{"formula": "SrMgHf2O6", "sg": "No. 121", "xc": "PBE", "remark": "doubtful: it includes the strain energy of another functional's geometry", "mixing enthalpy with respect to I4/mcm SrHfO3 and I4/mcm MgHfO3 [meV atom⁻¹]": -11.43}